formula  case  theory  remark  result
amorphous Ta3N5  one He atom, at one cell's bottleneck, in a ring of 4 Ta and 4 N atoms, centred 1.66 Å from the nearest atom of the undisturbed glass, closest contact He to N 1.94 Å  r2SCAN+rVV10  not checked against measurements; a learned potential made the glass; counted from a lower form of the glass  migration energy E$_{m}$ (deepest site to the peak of the lowest-barrier path across the glass) 1.64 eV
amorphous phase of Hf$_{2}$Si$_{2}$O$_{5}$N$_{2}$  one He atom, at one cell's bottleneck, in a ring of 2 Hf, 2 Si, 2 N and 2 O atoms, centred 1.84 Å from the nearest atom of the undisturbed glass, closest contact He to O 2.06 Å  r2SCAN+rVV10  not checked against measurements; a learned potential made the glass; a structure isn't fully relaxed  migration energy E$_{m}$ (deepest site to the peak of the lowest-barrier path across the glass) 1.58 eV
amorphous phase of ZnSnO$_{3}$  one Ne atom  PBE0-D3(BJ) on r2SCAN+rVV10 geometries  not checked against measurements; a learned potential made the glass; in some cells the energy may include a settling of the glass, or a lower site may be missing, or the gas only turns or shifts at the saddle  diffusion energy barrier ΔE$_{diff}$ (top of the easiest pathway through the glass, with the lowest-energy site as zero), median value for 3 cells 1.70 eV